DFT results

| crystal | system | method | remark | defect level (+1/0) above E_V of silicon [eV] |
|---|---|---|---|---|
| regular Si-Si bond near the SiO2/Si(001) interface (model 3) | 1.6 Å into Si from interface 1, site bonded to 1 O and 3 Si | DFT (r2SCAN) | one site in one model; one charge is only metastable; the same calculation in HSE06 missed its lab check | -1.22 |